Computed values

Q: What does PBEsol with the gap of HSE06, with independent particles give for orthorhombic TlSbO2 (Pbcm, No. 57) (gap: HSE06, wavelength: 248, period: 100, width: 30, height: 150)?
A: The refractive index n of the film at 248 nm is 2.57 and the extinction coefficient k of the film at 248 nm is 1.88.